Simulation summary

| Formula | Space group | Functional | Volume per atom [Å^3/atom] |
|---|---|---|---|
| hexagonal baria | #194 | r2SCAN meta-GGA | 24.8 |